C vacancy near the 4H-SiC/nitrided SiO<sub>2</sub> interface, polar faces, 3.8 Å into the 4H-SiC from interface 1, the Si face, (0001), of 4H-SiC against nitrided SiO2, at a site bonded to 4 Si by DFT-HSE06 (remark: one site in one model; this method missed its lab check) -> Fermi-contact term A<sub>iso</sub> for Si-29, atom of highest spin density, q = -1 -367.5 MHz
a Si vacancy near the interface of SiO2 on Si0.75Ge0.25(110) strained to Si, 0.8 Å into the Si0.75Ge0.25 from interface 2, at a site bonded to 1 O + 3 Si by DFT-HSE06 (remark: one site in one model; this method missed its lab check) -> Fermi-contact term A<sub>iso</sub> for Si-29, atom of highest spin density, q = -1 -554.3 MHz
an O vacancy near the interface of Si4O5N2 on Si(001), 4.8 Å into the amorphous Si4O5N2 from interface 2, at a site bonded to 2 Si by DFT-HSE06 (remark: one site in one model; the carrier is trapped on other atoms nearby; its rebonding leaves an atom further out short of a bond; this method missed its lab check) -> Fermi-contact term A<sub>iso</sub> for Si-29, atom of highest spin density, q = +1 -357.8 MHz
O vacancy with added H near the interface of SiO<sub>2</sub> on the polar faces of GaN, interface 2, GaN (000-1) (N face)/amorphous SiO<sub>2</sub>, d = 1.4 Å into the SiO<sub>2</sub> by DFT-HSE06 (remark: one site in one model; the passivant doesn't stay bonded at the defect; this method missed its lab check) -> Fermi-contact term A<sub>iso</sub> for Si-29, atom of highest spin density, q = +2 -697.3 MHz
near-interface O vacancy in HfSiO<sub>4</sub>/Si(001), lower Si(001)/HfSiO<sub>4</sub> interface (no. 2), 1.2 Å into the amorphous HfSiO<sub>4</sub>, site bonded to 1 Hf + 1 Si by DFT-HSE06 (remark: one site in one model; this method missed its lab check) -> Fermi-contact term A<sub>iso</sub> for Si-29, atom of highest spin density, q = +1 -251.4 MHz